DFT results

Q: What does PBE+U give for K2Mn2Sb2O7 (P-3m1, no. 164)?
A: The magnetization M is 0.61 μB per atom.

Q: What does PBE+U give for Y2Ni2Ga2O9 (Pbam, no. 55)?
A: The magnetization M is 0.13 μB per atom.

Q: What does PBE give for CoTi (Pm-3m, no. 221) (remark: doubtful)?
A: The magnetization M is 0.00 μB per atom.

Q: What does HSE06 give for a two-dimensional (2D) nanosheet of VOBr?
A: The magnetization M is 0.67 μB per atom.

Task: estimate the PBE result for CoNi3B2 (C2, no. 5).
Answer: magnetization M 0.06 μB per atom

Task: estimate the WC result for KCrS2 (R-3m, no. 166) (cell parameters taken from KTiS2).
Answer: magnetization M 0.75 μB per atom

Q: What does PBE give for CrVF6Cl2 (Fm-3m, no. 225)?
A: The magnetization M is 0.30 μB per atom.

Q: What does WC give for NaFeO2 (R-3m, no. 166) (FM)?
A: The magnetization M is 0.25 μB per atom.

Task: estimate the r2SCAN result for HfCrN2 (P4/mmm, no. 123) (cell parameters taken from TiCrN2).
Answer: magnetization M 0.65 μB per atom

Q: What does PBE give for ZrMnAuIn (P4mm, no. 99)?
A: The magnetization M is 0.72 μB per atom.

Q: What does PBE+U give for BaCo2Bi2O8 (R-3, no. 148)?
A: The magnetization M is 0.00 μB per atom.

Task: estimate the BLYP result for Ca2CdNiO6 (P4/mmm, no. 123) (cell parameters taken from Ca2CuNiO6).
Answer: magnetization M 0.06 μB per atom

Q: What does LDA give for InVTe4 (P-6m2, no. 187) (FM)?
A: The magnetization M is 0.00 μB per atom.

Task: estimate the AM05 result for HfTi2VN4 (P2/m, no. 10) (cell parameters taken from HfTi2NbN4).
Answer: magnetization M 0.09 μB per atom

Q: What does LDA give for CuCo2CrO4 (C2/m, no. 12) (under biaxial strain of +1% in the (001) plane, other dimensions fixed)?
A: The magnetization M is 0.51 μB per atom.

Task: estimate the r2SCAN result for MnFe5 (P-3m1, no. 164).
Answer: magnetization M 2.02 μB per atom